DFT results

Task: estimate the SCAN+rVV10 result for ZrTa$_{2}$MoS$_{8}$ (Pmm2) (remark: doubtful).
Answer: V/N 19.9 Å^3/atom